Computed values

DFT (r2SCAN) run on tetragonal strontium titanate (I4/mcm, #140), silver at the titanium position (Ag_{Ti}), charge -3, atom: Sr with 12 O at 2.55 to 3.04 Å, 3.3 Å from the defect finished: net Bader charge on Sr in the ground state = 1.61 e, defect-induced change in the Bader charge on strontium = -0.02 e